Calculated properties

Calculations on O-site S (S$_{\mathrm{O}}$) (next to 2 Ca, 1 La and 1 Nb) in calcium lanthanum niobium oxide (Ca$_{2}$LaNbO$_{6}$) in R3, No. 146 (1 in every 18 substituted) with HSE yield a mean distance from the doped site to its 4 nearest neighbours of 2.783 Å and a change in volume per atom of 4.311 %.
Calculations on B substituting for Cu (site 2 of 2) in Cu3PSe4 in Pmn21 (8.33% B) with r²SCAN (remark: doubtful: the cells may differ in a second way, such as a distortion that only some of them made, so their differences needn't come from the stated change) yield a mean distance from the doped site to its 4 nearest neighbours of 2.254 Å.
With r²SCAN, we obtain for Ga-site Pb (Pb$_{\mathrm{Ga}}$) (next to 4 As) in As$_{3}$Ga$_{4}$InP$_{2}$ in I$\bar{4}$m2, No. 119 (1 in every 20 substituted) (remark: doubtful: the k-mesh, or the interpolation on it, may be too coarse) a mean distance from the doped site to its 4 nearest neighbours of 2.718 Å.
With GGA-PBEsol, we obtain for Si-site Sn (Sn$_{\mathrm{Si}}$) in FLiO$_{4}$SiSr$_{2}$ in P2$_{1}$/m, No. 11 (1 in every 4 substituted) a mean distance from the doped site to its 4 nearest neighbours of 1.968 Å and a change in volume per atom of 4.061 %.
Calculations on Au substituting for B in AgBC4N4 in P-43m (1 in 4) with HSE yield a mean distance from the doped site to its 4 nearest neighbours of 1.987 Å and a change in volume per atom of -0.567 %.
Calculations on Sb-site Sn (Sn$_{\mathrm{Sb}}$) (site 4 of 4) in gallium aluminum antimonide (Ga$_{5}$Al$_{2}$Sb$_{7}$) in I$\bar{4}$m2, No. 119 (14.3% Sn doping) with r²SCAN (remark: doubtful: the k-mesh, or the interpolation on it, may be too coarse) yield a mean distance from the doped site to its 4 nearest neighbours of 2.693 Å.
With r²SCAN, we obtain for Se-site As (As$_{\mathrm{Se}}$) (site 1 of 3) in Se$_{5}$Sn$_{5}$Te in P$\bar{1}$, No. 2 (1 in every 15 substituted) a mean distance from the doped site to its 4 nearest neighbours of 2.856 Å.
Calculations on Hf substituting for Zr in Zr2PbO2 in I4/mmm (25% Hf) with r²SCAN (remark: doubtful) yield a mean distance from the doped site to its 4 nearest neighbours of 2.116 Å.
With r²SCAN, we obtain for Au-site Cd (Cd$_{\mathrm{Au}}$) in gold niobium telluride (Au$_{3}$NbTe$_{4}$) in P$\bar{4}$3m, No. 215 (1 in every 12 substituted) a mean distance from the doped site to its 4 nearest neighbours of 2.797 Å and a change in volume per atom of 2.061 %.
Calculations on Ge substituting for Ga (next to 4 As) in In2Ga2As3Sb in Pmm2 (1 in 8) with r²SCAN (remark: doubtful: the k-mesh, or the interpolation on it, may be too coarse) yield a mean distance from the doped site to its 4 nearest neighbours of 2.536 Å.
With r2SCAN+D3(BJ), we obtain for Cl substituting for O (site 3 of 6) in CdSn3Zn2O6 in Pm (1 in 12) (remark: doubtful: a label or description may not fit the structure that was computed) a mean distance from the doped site to its 4 nearest neighbours of 2.734 Å.
With r²SCAN, we obtain for Hg substituting for In (site 3 of 3) in Au4In5Sn3 in I-42m (20% Hg) a mean distance from the doped site to its 4 nearest neighbours of 2.954 Å.
With r²SCAN, we obtain for Ag-site Sb (Sb$_{\mathrm{Ag}}$) (site 1 of 2) in silver thioarsenate in Pmn2$_{1}$, No. 31 (1 in every 12 substituted) a mean distance from the doped site to its 4 nearest neighbours of 2.695 Å and a change in volume per atom of 0.698 %.
With r²SCAN, we obtain for O-site N (N$_{\mathrm{O}}$) in La$_{5}$OSi$_{3}$ in Fmmm, No. 69 (1 in every 4 substituted) a mean distance from the doped site to its 4 nearest neighbours of 2.353 Å and a change in volume per atom of 0.224 %.
Calculations on Cu-site Pt (Pt$_{\mathrm{Cu}}$) in AsCu$_{3}$S$_{4}$ in P$\bar{4}$3m, No. 215 (1 in every 12 substituted) with r²SCAN yield a mean distance from the doped site to its 4 nearest neighbours of 2.317 Å and a change in volume per atom of 1.110 %.
Calculations on Cd-site Cu (Cu$_{\mathrm{Cd}}$) in potassium barium cadmium telluride (K$_{2}$BaCd$_{2}$Te$_{4}$) in P$\bar{1}$, No. 2 (1 in every 6 substituted) with r²SCAN (remark: doubtful: the result may have an error that comes from the set-up or the analysis) yield a mean distance from the doped site to its 4 nearest neighbours of 2.833 Å.
Calculations on K-site Ba (Ba$_{\mathrm{K}}$) in C$_{2}$HgIKN$_{2}$ in Cmcm, No. 63 (1 in every 6 substituted) with r²SCAN yield a mean distance from the doped site to its 4 nearest neighbours of 2.836 Å and a change in volume per atom of 0.087 %.
With HSE, we obtain for Ge-site Pt (Pt$_{\mathrm{Ge}}$) (site 2 of 2) in germanium(IV) sulfide in Fdd2, No. 43 (1 in every 12 substituted) a mean distance from the doped site to its 4 nearest neighbours of 2.255 Å and a change in volume per atom of 5.607 %.
With r²SCAN, we obtain for Zn-site Sb (Sb$_{\mathrm{Zn}}$) (next to 4 S) in S$_{2}$SeZn$_{3}$ in P31m, No. 157 (16.7% Sb doping) (remark: doubtful: the cells may differ in a second way, such as a distortion that only some of them made, so their differences needn't come from the stated change) a mean distance from the doped site to its 4 nearest neighbours of 2.826 Å.
Calculations on Ge substituting for Te in Cu2HgSnTe4 in I-42m (1 in 16) with r²SCAN yield a mean distance from the doped site to its 4 nearest neighbours of 2.510 Å and a change in volume per atom of -1.586 %.
Calculations on Cu-site Ir (Ir$_{\mathrm{Cu}}$) in copper(I) tetracyanoborate in P$\bar{4}$3m, No. 215 (1 in every 4 substituted) with r²SCAN yield a mean distance from the doped site to its 4 nearest neighbours of 1.935 Å and a change in volume per atom of -3.645 %.
With r²SCAN, we obtain for Al-site Ge (Ge$_{\mathrm{Al}}$) (next to 4 P) in Al$_{6}$AsP$_{5}$ in C222, No. 21 (4.17% Ge doping) (remark: doubtful: the k-mesh, or the interpolation on it, may be too coarse) a mean distance from the doped site to its 4 nearest neighbours of 2.373 Å and a change in volume per atom of -0.344 %.
Calculations on Mg-site As (As$_{\mathrm{Mg}}$) in wurtzite-derived magnesium germanium nitride (25% As doping) with r²SCAN (remark: doubtful: the cells may differ in a second way, such as a distortion that only some of them made, so their differences needn't come from the stated change) yield a mean distance from the doped site to its 4 nearest neighbours of 2.307 Å.
Calculations on Mo-site Ag (Ag$_{\mathrm{Mo}}$) in α-molybdic oxide in Pnma, No. 62 (25% Ag doping) with r2SCAN+rVV10 yield a mean distance from the doped site to its 4 nearest neighbours of 1.979 Å and a change in volume per atom of 3.720 %.